Crystal, Space group, System, experiment, Method, Remark, Result
LiPdH₂, P4/mmm, -, -, r2SCAN meta-GGA, -, formation energy per atom -0.38 eV per atom
AuCrSeS, R3m, -, -, HSE06 hybrid DFT, -, calculated direct band gap 2.19 eV
CsAuO₂, Cmcm, -, -, r2SCAN meta-GGA, -, "DOS effective mass of electrons mde 6.15 m0; minimum directional electron effective mass 0.81 m0; largest principal value of the conduction-band effective mass tensor 28.98 m0; energy of the next band above the CBM at the same k-point, relative to the CBM 0.15 eV; hole DOS mass 5.91 m0; hole effective mass in the lightest direction 0.92 m0"
Nb2Pt3InSn2, Imm2, -, -, r2SCAN meta-GGA, -, net magnetization 0.00 Bohr magnetons per atom
LiBiS₂, P-3m1, -, -, G0W0 with spin-orbit coupling, -, calculated VBM–CBM gap 1.40 eV
Mo3O9·H2O, Cm, -, -, r2SCAN meta-GGA, -, high-frequency dielectric constant ε∞ 5.04
Sr₃Ge₂C₆H₃, R3m, -, -, GGA-PBEsol, -, net magnetization 0.00 Bohr magnetons per atom
zircon-type yttrium arsenate, -, -, density 4.85 g/cm³ (chernovite (zircon type)), r2SCAN meta-GGA, -, density ρ 4.81 g cm⁻³; formation energy ΔEcp relative to the most competing phases -188 meV atom⁻¹
CsHgAs, P6₃/mmc, -, -, r2SCAN+rVV10, -, net magnetization 0.00 Bohr magnetons per atom
Ge₃SbTe₄I, P3m1, -, -, r2SCAN+rVV10, -, formation energy per atom -0.09 eV per atom
cubic potassium fluorosilicate, Fm-3m, -, "density 2.665 g/cm³ (hieratite, synthetic)", r2SCAN meta-GGA, -, density ρ 2.82 g cm⁻³; cohesive energy of the solid 4.71 eV per atom
strontium aluminum fluoride, I4/m, -, -, HSE06 hybrid DFT, -, calculated VBM–CBM gap 9.45 eV
Li2(OH)Cl, P4mm, -, -, vdW-DF-cx, -, net magnetization 0.00 Bohr magnetons per atom
PbHgSe₂, P3m1, -, -, optB86b-vdW, -, density ρ 7.83 g cm⁻³; formation energy ΔEcp relative to the most competing phases 59 meV atom⁻¹
Sr₄N₂Te, C2/m, -, -, "r2SCAN with independent particles and r2SCAN's gap, where absorption reaches 1 per μm", "by direct transitions alone, 0.67 eV above the indirect gap", E(α = 1 μm⁻¹) 1.05 eV
CaBi₂Sb₂O₉, Fmm2, -, -, "r2SCAN, averaged at 300 K", -, average effective mass of holes 2.64 m0
K₂NbO₃(OH), Cm, "gap: HSE06, wavelength: 589, thickness: 500", -, "r2SCAN with independent particles and HSE06's gap, at long wavelengths", -, independent-particle refractive index in the long-wavelength limit 1.89; long-wavelength birefringence in the independent-particle approximation 0.068
PtSbTe, P2₁3, -, -, r2SCAN meta-GGA, -, density ρ 10.26 g cm⁻³; formation energy ΔEcp relative to the most competing phases 51 meV atom⁻¹; cohesive energy of the solid 3.93 eV per atom; N(EF) 0.43 per eV per atom
Cs₂Hg₂BiSb, Imm2, -, -, r2SCAN+rVV10, -, net magnetization 0.00 Bohr magnetons per atom
Na₆CdTe₄, P-42m, -, -, r2SCAN+rVV10, -, atomic volume 32.3 A^3/atom
KMo₃S₃, P6₃/m, -, -, r2SCAN meta-GGA, -, atomic volume 21.4 A^3/atom
PbGe3S4, Pm, -, -, vdW-DF-cx, -, density ρ 5.38 g cm⁻³; formation energy ΔEcp relative to the most competing phases 20 meV atom⁻¹
Li₃Au(OH)₂, Pmmn, -, -, r2SCAN+D4, -, atomic volume 11.9 A^3/atom
Li₂HgPb, P4/mmm, -, -, PBEsol with the coupling to phonons, -, Sommerfeld coefficient 4.90 mJ/(mol K²)
Na₃InCl₄, R3m, -, -, r2SCAN meta-GGA, -, atomic volume 25.4 A^3/atom
NaZrTeSe, R3m, -, -, HSE06 hybrid DFT, -, atomic volume 25.0 A^3/atom
K₂PdS₂, Immm, -, -, HSE06 hybrid DFT, -, calculated VBM–CBM gap 2.26 eV
KI₅O₁₂, C2, -, -, r2SCAN meta-GGA, -, atomic volume 17.2 A^3/atom
BaGa₂Br₅Cl, P2₁2₁2₁, -, -, r2SCAN+rVV10, -, net magnetization 0.00 Bohr magnetons per atom
BaVO₃F, Pnma, -, -, r2SCAN meta-GGA, -, calculated VBM–CBM gap 3.25 eV
Pt₂SeS₃, R-3m, -, -, r2SCAN+rVV10, -, εs 12.9
nickel tetrafluoride, I4₁md, -, -, r2SCAN+U, -, shear modulus μ 29 GPa; E-modulus 74 GPa